DFT results

| formula | symmetry | system | theory | result |
|---|---|---|---|---|
| delafossite CuAlO2 | R-3m | - | AM05 | energy difference ΔE with respect to the P3m1 phase -470.1 meV/atom |
| orthorhombic W-Mo compound WMo<sub>2</sub> | Fmmm | +2% equibiaxial strain in (100) | EAM (force field) | strain energy 20.13 meV/atom; avg. in-plane stress (+ = tension) 9.972 GPa |
| orthorhombic GeTeO<sub>4</sub> | Cmmm | - | MACE-MPA-0+D3(BJ) (machine-learned potential) | E<sub>f</sub> -1.38 eV per atom |
| tetragonal BaMnAu₂ intermetallic | P4/mmm | - | SevenNet-0 (machine-learned potential) | softest optical mode frequency at q = 0 (negative if unstable) 36.72 1/cm |